Computed values

Task: estimate the r2SCAN result for a (211) slab of BaVO3 (space group Pm-3m, #221).
Answer: electron work function 3.38 eV

Task: estimate the r²SCAN+rVV10 result for LaVS4 (space group P1, #1).
Answer: heat of formation -1.56 eV per atom

Task: estimate the r2SCAN result for Pd2MnGa (space group I4/mmm).
Answer: average volume per atom 14.5 Å³ per atom

Q: What does r²SCAN+U give for CaMoO3 (space group Cmcm, #63)?
A: The net spin moment is 0.00 μB per atom.